Calculated properties

r²SCAN run on LiInSiTe4 (space group I-4, #82) finished: heat of formation = -0.46 eV/atom
GGA-PBE run on Cs2HfTe3 (space group C2/m, #12) finished: heat of formation = -0.95 eV/atom
r²SCAN run on Cs3K2Os2O11 (space group P1, #1) finished: heat of formation = -1.45 eV/atom
r²SCAN+U run on Al2O3 (aluminum oxide) (space group C2/m, #12) finished: heat of formation = -3.35 eV/atom [experimental value: Al2O3 (phase not stated): formation enthalpy = -1676 kJ/mol (298.15 K)]